Formula  Space group  Theory  Remark  Transverse speed of sound in a polycrystal [km/s]  Elastic Debye temperature [K]
cesium tin aluminum fluoride (CsSnAlF6)  #1  r²SCAN  doubtful  1.744  222.3